(101) surface of α-cristobalite SiO$_{2}$ with 4.9 Q³ silanols per nm², reaction O-SiHMe2* + H → O-SiMe2* + H2 (hydrogen abstraction by a radical; following O-H* + SiH2Me2 → O-SiHMe2* + H2; the grafted Si is bonded to one O of the surface), 1.63 nm² surface cell by HSE06-D3(BJ)//r2SCAN+rVV10 (remark: not checked against measurements; no saddle was found) → overall barrier (largest rise from any state to a later one, desorption included) 0.05 eV
carbon outdiffusion at the ruthenium (10-10) surface, carbon at 1.4 atoms per nm², moving from its lowest energy minimum at depths of 2.15 to 4.3 Å to its lowest at depths up to 2.15 Å by RPBE on rescaled rev-vdW-DF2 geometries → overall barrier (without zero-point energy) 1.52 eV